Calculated properties

bare RuAl (110) substrate, surface Al atom (bonded to 6 Ru and 2 Al, and to F of the adsorbate; level with the adsorbate-free surface's top heavy atom; one of 2 alike) beside reacted F2 (split into 2 × F (on Al and Ru)), adsorbed at a surface density of 1.00 × 10¹⁴ per cm² by PBEsol ΔSCF on r2SCAN+rVV10 geometries (remark: its lab check passed, but had no case like this; other products may be lower) => XPS chemical shift of Al 2p3/2 from the substrate component 0.66 eV